Calculated properties

r2SCAN+D3(BJ) run on PtSSe, point defect Te_Se (site 2 of 3) in a sheet, on 1 of 9 sublattice sites (remark: doubtful: it includes the strain energy of another functional's geometry) finished: substitution energy = 0.25 eV
r2SCAN run on NbMo5 (space group C2/m), point defect W_Nb, on 1 of 6 sublattice sites finished: density of states within about 0.4 eV of the Fermi level = 0.531 states/eV per atom
PBEsol run on HfTi4C2N3 (space group I4mm) finished: density of states within about 0.2 eV of the Fermi level = 0.337 states/eV per atom, shear modulus (Hill average) = 199.2 GPa, Young's modulus (Hill average) = 481.3 GPa, elastic constant C11 = 539.5 GPa, elastic constant C12 = 182.4 GPa, elastic constant C13 = 115.9 GPa
PBEsol run on ordered In0.75Ga0.25P0.5Sb0.5 (space group R3m) finished: bulk modulus = 55 GPa
r2SCAN run on PdAu3In3Sn3 (space group P3m1), point defect V_Au[0] (next to 1 Au, 1 In and 6 Sn), 30-atom supercell finished: density of states within about 0.4 eV of the Fermi level = 0.346 states/eV per atom
LDA run on RbFeSe2 (space group C2/c), point defect V_Fe[0], 32-atom supercell finished: theoretical gap between filled and empty levels = 0.073 eV
LDA run on KZn4P3 (space group R-3m), As substituting for P (6-fold site), 1 in 12 (remark: doubtful: it includes the strain energy of another functional's geometry) finished: substitution energy = 0.07 eV
PET-MAD-S 1.6 (machine-learned potential) run on ordered Hf0.5Zr0.5SnS4 (space group I-4m2) (remark: without LO-TO splitting) finished: top optical phonon = 427 cm-1
HSE06 run on Ti2NbCN2 (space group I4mm), point defect V_N[0] (next to 4 Nb and 2 Ti), 54-atom supercell finished: density of states within about 0.4 eV of the Fermi level = 0.277 states/eV per atom
HSE06 run on BaAu4As2, (100) film, about 12 Å thick (on the ordered crystal's own axes), with Hg for the outermost Au (remark: doubtful) finished: density of states within about 0.2 eV of the Fermi level = 0.331 states/eV per atom
rVV10 run on Nb3WSe8 (space group Cm) finished: volume = 22.4 Å³/atom
PBEsol run on Hf3NbN4 (space group C2/c) finished: energy of formation = -1.81 eV/atom
HSEsol run on CoNiB (space group Fdd2), (010) surface, 9.2 Å film (remark: doubtful: it includes the strain energy of another functional's geometry) finished: surface energy = 2.66 J/m2
r2SCAN run on HCoOCl (11-20) surface (space group P63mc), film thickness 4.9 Å finished: surface energy = 0.42 J/m2
PBEsol run on ZnTiO3 (zinc metatitanate) (space group Cmc21) finished: shear modulus (Hill average) = 63.67 GPa, Young's modulus (Hill average) = 168.7 GPa, Poisson's ratio (Hill average) = 0.325, longitudinal speed of sound in a polycrystal = 6.925 km/s, transverse speed of sound in a polycrystal = 3.528 km/s
LDA run on Ti2Pt2InBi (space group Fdd2), point defect Ir_Pt, on 1 of 8 sublattice sites (remark: doubtful) finished: net spin moment of the cell = 0.008 μB, largest spin moment on one atom = 0.001 μB
PET-OMat-S (machine-learned potential) run on NbW2Mo4 (space group I4mm) finished: energy of formation = -0.04 eV/atom
PBEsol run on Mg6CrWN8 (space group Cm) finished: mean electron mass = 1.93 m_e
r2SCAN run on VIr7 (space group Fm-3m), neutral V vacancy, 32-atom cell finished: density of states within about 0.4 eV of the Fermi level = 0.810 states/eV per atom
r2SCAN run on Fe2Ga2S5, point defect Cr_Fe in a sheet, on 1 of 8 sublattice sites (remark: not the ground state; doubtful) finished: work function = 4.24 eV
r2SCAN run on HfAg4Zn5 (110) surface (space group P4/mmm), film thickness 8.7 Å (remark: doubtful) finished: density of states within about 0.2 eV of the Fermi level = 0.452 states/eV per atom
r2SCAN run on SrZnOTe (100) surface (space group Cmc21), film thickness 6.4 Å finished: theoretical smallest direct gap = 2.657 eV
r2SCAN run on Ti3Nb2 (space group I4/mmm), neutral Ti vacancy (next to 5 Nb and 5 Ti), 25-atom cell, Nb-rich finished: defect formation energy = 1.58 eV
r2SCAN run on Hf2Ti2BiSb (100) surface (space group I4mm), film thickness 4.0 Å finished: work function = 3.64 eV
PBEsol run on Sr2NiGe (space group R3m), Al substituting for Ge, 1 in 7 finished: density of states within about 0.4 eV of the Fermi level = 0.852 states/eV per atom
HSEsol run on InNiSn (space group F-43m) finished: density of states within about 0.4 eV of the Fermi level = 0.291 states/eV per atom
PET-OMat-S (machine-learned potential) run on orthorhombic perovskite strontium zirconate (space group Pnma), point defect In_Sr, on 1 of 8 sublattice sites finished: substitution energy = 5.03 eV
mBEEF run on Ta2AlC (space group R3m), point defect V_C[0], 28-atom supercell, referenced to the pure elements (remark: doubtful: it includes the strain energy of another functional's geometry) finished: defect formation energy = 2.18 eV
HSE06 run on In2Al3GaP4As2 (space group C2) finished: volume = 22.9 Å³/atom
PBEsol run on BaAuZnIn (11-20) surface (space group R3m), film thickness 11.4 Å finished: work function = 3.31 eV
optB88-vdW run on Bi4SnSiO10 (space group Cm) (remark: doubtful: it includes the strain energy of another functional's geometry) finished: energy of mixing from Bi2SiO5 and Bi2SnO5 in the Cmc21 structure = 14.37 meV/atom
PET-MAD-S 1.6+D3(BJ) (machine-learned potential) run on Hf3TiS4Se4 (space group P-3m1), Br substituting for S (site 2 of 2), 1 in 12 finished: substitution energy = 0.13 eV